| Crystal | Case | Functional | Remark | Harmonic Gibbs free energy of adsorption at 10 Pa and 200 °C [eV] | Harmonic Gibbs free energy of adsorption at 10 Pa and 300 °C [eV] | Harmonic Gibbs free energy of adsorption at 10 Pa and 400 °C [eV] |
|---|---|---|---|---|---|---|
| MoF6 on the (110) surface of molybdenum | - | optB88-vdW//rev-vdW-DF2 | the same calculation in rev-vdW-DF2 missed its lab check on binding energies; an adsorbed state has a lower form, perhaps behind a barrier | -1.67 | -1.44 | -1.22 |
| CH3CH(CH3)OH on the (111) surface of iridium | - | optB88-vdW//rev-vdW-DF2 | the same calculation in rev-vdW-DF2 missed its lab check on binding energies | 0.33 | 0.58 | 0.83 |
| Rh(EtCp)(chd) adsorbed on Rh(111) | chd: 1,3-cyclohexadiene | optB88-vdW//rev-vdW-DF2 | the same calculation in rev-vdW-DF2 missed its lab check on binding energies | -0.20 | 0.08 | 0.36 |
| TiF3 on the Si-terminated C49-TiSi2(021) surface (a < c < b) | - | optB88-vdW//rev-vdW-DF2 | the same calculation in rev-vdW-DF2 missed its lab check on binding energies; the surface itself rearranges | -0.99 | -0.71 | -0.43 |
| Al(CH3)2Cl adsorbed on Al/Ni-terminated NiAl(110) | - | rev-vdW-DF2 | this method missed its lab check on binding energies | 0.16 | 0.43 | 0.69 |
| CH3CHCH2 on the (110) surface of tungsten | - | rev-vdW-DF2 | this method missed its lab check on binding energies | -0.56 | -0.29 | -0.01 |
| SiH3F(ads) on Si-terminated MoSi2(112), tetragonal phase | - | r2SCAN+rVV10//rev-vdW-DF2 | the same calculation in rev-vdW-DF2 missed its lab check on binding energies | 0.75 | 0.96 | 1.16 |
| Ru(dmbd)(CO)3 adsorbed on Ru(10-15) | dmbd: 2,3-dimethylbutadiene | optB88-vdW//rev-vdW-DF2 | the same calculation in rev-vdW-DF2 missed its lab check on binding energies | -2.22 | -1.88 | -1.53 |